- BaZnS2 in R-3m: RS-DDH computed min. direct gap 5.091 eV